Simulation summary

1. Co4GeSi3 (space group R3), +2% biaxial strain in the (10-10) plane: PBEsol lattice parameter c 7.866 Å, D_calc 7.298 g/cm3, mean NN distance 2.314 Å, distance from silicon to the closest atom in its first coordination shell 2.284 Å, longest Si–X distance (X = first-shell neighbor) 2.824 Å, strain component in the direction normal to (10-10) -1.446 %
2. Pb2SnTiO6 (space group P4mm, tetragonal): PBE (remark: doubtful) lattice parameter c 4.316 Å